First-principles data

r2SCAN predicts that oxygen vacancy with 2 incorporated fluorine atoms near the interface of amorphous HfO2 on amorphous InGa3Zn2O8 (d_int = 0.1 Å (in a-HfO2, from interface #2)) (remark: one site in one model; the defect moves or rebonds away from this site; a lower structure may be missing; includes a wider rearrangement of the stack; not checked against measurements) has an E_b relative to 2 free F atoms (positive if bound), E_F at the VBM of a-InGa3Zn2O8 of 5.45 eV.